Q: What does r2SCAN+rVV10 give for the reaction In(CH3)3(g) → In(CH3)2* + CH3* (dissociative adsorption; the two halves go to the two atoms of one dimer) at whichever two nearby dimer atoms give the lowest path (bare Ge and bare Ge) on clean (001) surface of germanium with 2×1 periodicity (2.56 nm² slab cell)?
A: The d(In-Ge) of the new bond, product is 2.61 Å and the d(C-Ge) of the new bond, product is 1.97 Å.

Task: estimate the LC-ωPBE-D3(BJ)/SMD//B3LYP-D4 with no outer waters result for aqueous complex formation ([La(C2H4NO2)(H2O)8]^2+ + C2H4NO2^- = [La(C2H4NO2)2(H2O)5]^+ + 3 H2O) (ligand, in any protonation state: glycinate) (remark: the same calculation in ωB97M-V/SMD missed its lab check; the method's mean absolute error on like measurements is 10.4 log units).
Answer: lg K for complex formation at 25 °C 11.2

Task: estimate the RPBE on r2SCAN geometries result for an Nb atom inserted into amorphous Ru50Zr50 (atom relaxed after insertion at the largest voids, unweighted mean over sites) (remark: the same calculation in r2SCAN missed its lab check; a learned potential made the glass; some hops end in hardly any well; single hops understate the barrier to diffusion).
Answer: energy barrier of the most facile single hop 1.18 eV

Task: estimate the r2SCAN on HSE06 geometries result for an indium substitutional on gallium paired with a calcium substitutional on gallium in β-Ga2O3 (charge 0, spin 1/2, on the Ga site with 6 O at a mean 2.00 Å and the Ga site with 6 O at a mean 2.00 Å, about C1 symmetry, nucleus: Ga with 6 O at 1.93 to 2.06 Å, 2.06 Å from the atom with the most spin) (remark: the isotropic part lacks core polarization; in a test radical the isotropic part was over 25% off the all-electron value).
Answer: isotropic hyperfine parameter a(⁶⁹Ga) -44.7 MHz and ⁶⁹Ga anisotropic hyperfine parameter b (A∥ = a + 2b) -0.52 MHz